Calculated properties

When the (02-21) surface of Co3Ga2 (space group R-3m) is calculated with r²SCAN, the γ_surf is 1.7 J m⁻².
When the (0001) surface of V2C (space group P-3m1) is calculated with r²SCAN, the γ_surf is 3.0 J m⁻².
We ran r²SCAN on Ag3La12KGe4S28(10-10) (space group No. 143) and found that its γ_surf is 0.6 J m⁻².
We ran r²SCAN+rVV10 on SnTl2Se5(111) (space group No. 140) and found that its γ_surf is 0.4 J m⁻².